First-principles data

HSE run on TlInCd₂F₄Cl₂ (space group I4mm) (remark: doubtful: it includes the strain energy of another functional's geometry) finished: ΔE_mix vs. P4mm TlCdF₂Cl and P4mm InCdF₂Cl = 3.844 meV/atom